Calculated properties

[r²SCAN] trigonal Cs2ZrF6 [P-3m1]: gap slope with pressure = 4.6 meV/GPa, theoretical gap slope with log volume = -0.11 eV, theoretical least direct gap slope with log volume = -0.27 eV, hydrostatic bulk modulus = 24.4 GPa